- Al4C2SSe (I-4): r²SCAN hole conductivity effective mass (directional harmonic mean) 0.465 mₑ
- BaPbSn2F8 (Imm2): WC hole conductivity effective mass (directional harmonic mean) 2.245 mₑ
- NaMgAsO4 (I-4): LDA (remark: doubtful) hole conductivity effective mass (directional harmonic mean) 7.364 mₑ
- AlInNb2O8 (Cm): BEEF-vdW hole conductivity effective mass (directional harmonic mean) 2.899 mₑ
- Zn5STe4 (I-4): GGA-PBEsol hole conductivity effective mass (directional harmonic mean) 0.225 mₑ, G_H 25.90 GPa, isotropic Young's modulus in the Voigt–Reuss–Hill (VRH) scheme 67.12 GPa, elastic modulus C11 83.72 GPa, elastic modulus C12 36.99 GPa
- NaLi2F3 (Immm): r²SCAN (remark: doubtful) hole conductivity effective mass (directional harmonic mean) 2.398 mₑ
- CdP2O6 (P-31m): r²SCAN hole conductivity effective mass (directional harmonic mean) 1.367 mₑ
- CuGaC4PN3 (R3m): r2SCAN+D3(BJ)-ATM (remark: doubtful) hole conductivity effective mass (directional harmonic mean) 3.121 mₑ
- BeZnTeSe (Pmc2_1): MN12-L hole conductivity effective mass (directional harmonic mean) 0.424 mₑ
- TlSiS3 (P-31m): r2SCAN+D4 hole conductivity effective mass (directional harmonic mean) 1.300 mₑ
- Rb2LaYO4 (P2/m): TASK hole conductivity effective mass (directional harmonic mean) 1.185 mₑ
- BaCaZnBiAs (Cmc2_1): mBEEF (remark: doubtful: the gap is so narrow that the bands may be inverted) hole conductivity effective mass (directional harmonic mean) 0.210 mₑ